DFT results

## β-Si3N4 in P63/m, Hf on Si's site next to O on N's site, charge -3, C1 but nearly Cs symmetry, atom: the defect's O, with 1 Si and 1 Hf as neighbours
HSE06 at r2SCAN's lattice results
single-atom (Einstein) wavenumber (stiffest axis, with all other atoms held): 826 cm-1

## monoclinic gallium oxide, F replacing O, charge +1, at a 3-fold site of O, Cs symmetry, atom: the defect's F, with 3 Ga as neighbours
RPBE at r2SCAN's lattice results
single-atom (Einstein) wavenumber (stiffest axis, with all other atoms held): 403 cm-1

## monoclinic HfO2 in P21/c, N on O's site next to Ti on Hf's site, charge +3, at a 3-fold site of O, C1 symmetry, atom: the defect's N, with 2 O, 1 Ti and 2 Hf as neighbours
r²SCAN results
remark: the structure may be metastable in r2SCAN
single-atom (Einstein) wavenumber (stiffest axis, with all other atoms held): 755 cm-1
single-atom (Einstein) wavenumber (middle axis, with all other atoms held): 678 cm-1
single-atom (Einstein) wavenumber (softest axis, with all other atoms held): 549 cm-1

## α-alumina in R-3c, defect pair of C replacing Al and Mg replacing Al, charge 0, C1 symmetry, atom: the defect's C, with 3 O as neighbours
r²SCAN results
single-atom (Einstein) wavenumber (stiffest axis, with all other atoms held): 1290 cm-1
single-atom (Einstein) wavenumber (middle axis, with all other atoms held): 1194 cm-1
single-atom (Einstein) wavenumber (softest axis, with all other atoms held): 721 cm-1

## 2H-WSe2 in P63/mmc, N on Se's site next to Nb on W's site, 2H polytype, at the measured lattice, charge 0, Cs symmetry, atom: the defect's N, with 2 W and 1 Nb as neighbours
r²SCAN results
single-atom (Einstein) wavenumber (stiffest axis, with all other atoms held): 597 cm-1
single-atom (Einstein) wavenumber (middle axis, with all other atoms held): 566 cm-1
single-atom (Einstein) wavenumber (softest axis, with all other atoms held): 551 cm-1

## 4H-silicon carbide, defect pair of P replacing C and a native C interstitial, 4H polytype, charge -1, C1 symmetry, atom: the defect's C, with 1 C and 3 Si as neighbours
r²SCAN results
single-atom (Einstein) wavenumber (stiffest axis, with all other atoms held): 1162 cm-1
single-atom (Einstein) wavenumber (middle axis, with all other atoms held): 772 cm-1
single-atom (Einstein) wavenumber (softest axis, with all other atoms held): 395 cm-1

## low quartz (silica), defect pair of C replacing Si and a vacant Si site, charge 0, C1 symmetry, atom: the defect's C, with 4 O as neighbours
r²SCAN results
remark: may depend on the cell's size and k-points
single-atom (Einstein) wavenumber (stiffest axis, with all other atoms held): 1020 cm-1
single-atom (Einstein) wavenumber (middle axis, with all other atoms held): 970 cm-1
single-atom (Einstein) wavenumber (softest axis, with all other atoms held): 863 cm-1

## Cu2O in Pn-3m, interstitial H next to interstitial H, charge 0, C1 symmetry, atom: the defect's H nearest to Cu, with 2 Cu as neighbours
r²SCAN results
remark: the structure may be metastable in r2SCAN; the defect has a further local mode, which wasn't calculated
single-atom (Einstein) wavenumber (stiffest axis, with all other atoms held): 1490 cm-1
single-atom (Einstein) wavenumber (middle axis, with all other atoms held): 1242 cm-1
single-atom (Einstein) wavenumber (softest axis, with all other atoms held): 783 cm-1

## Si (silicon), defect pair of Au at a substitutional site and a native Si interstitial, charge -1, C3v symmetry, atom: the defect's Si, with 1 Au and 9 Si as neighbours
r²SCAN results
single-atom (Einstein) wavenumber (stiffest axis, with all other atoms held): 387 cm-1
single-atom (Einstein) wavenumber (middle axis, with all other atoms held): 251 cm-1
single-atom (Einstein) wavenumber (softest axis, with all other atoms held): 251 cm-1
single-atom (Einstein) wavenumber (stiffest axis, with all other atoms held, 64-site cell, one k-point): 383 cm-1

## BN (boron nitride) in F-43m, defect pair of C replacing B and H in an interstitial position, charge +1, C3v symmetry, atom: the defect's H, with 1 N and 1 C as neighbours
r²SCAN results
single-atom (Einstein) wavenumber (stiffest axis, with all other atoms held): 2610 cm-1
single-atom (Einstein) wavenumber (middle axis, with all other atoms held): 1119 cm-1
single-atom (Einstein) wavenumber (softest axis, with all other atoms held): 1117 cm-1

## zinc-blende SiGe, defect pair of Sn replacing Ge and H in an interstitial position, an ordered alloy, charge -1, C3v symmetry, atom: the defect's H, with 1 Si as neighbours
r²SCAN results
remark: the cell may be too small
single-atom (Einstein) wavenumber (stiffest axis, with all other atoms held): 1453 cm-1
single-atom (Einstein) wavenumber (middle axis, with all other atoms held): 789 cm-1
single-atom (Einstein) wavenumber (softest axis, with all other atoms held): 784 cm-1

## InGaZnO$_{4}$ (IGZO) in P2/m, defect pair of antisite Zn on the Ga sublattice and H in an interstitial position, Ga and Zn ordered in rows, charge 0, Cs symmetry, atom: the defect's H, with 1 O as neighbours
r²SCAN results
single-atom (Einstein) wavenumber (stiffest axis, with all other atoms held): 3465 cm-1
single-atom (Einstein) wavenumber (middle axis, with all other atoms held): 848 cm-1
single-atom (Einstein) wavenumber (softest axis, with all other atoms held): 784 cm-1